DFT results

## initially clean Cu(111) surface with Br at a coverage of 1.5 × 10¹⁴ cm⁻², recoil ejection of CuBr from the surface, kick along the outward normal to the group CuBr as a whole with ligands that it shared with its neighbours, which has 9 Cu-Cu and 2 Br-Cu bonds to the surface and whose Cu lies 2.02 Å below the highest atom, 0.66 nm² cell at 0 K, one trajectory after a recoil of 5.29 eV
r2SCAN molecular dynamics results
backward pull on the CuBr unit 21.85 fs into the trajectory: 1.67 eV/Å
backward pull on the CuBr unit 43.33 fs into the trajectory: 1.59 eV/Å
backward pull on the CuBr unit 65.67 fs into the trajectory: 1.72 eV/Å
backward pull on the CuBr unit 90.84 fs into the trajectory: 1.60 eV/Å
backward pull on the CuBr unit 120.77 fs into the trajectory: 1.36 eV/Å
backward pull on the CuBr unit 163.38 fs into the trajectory: 1.02 eV/Å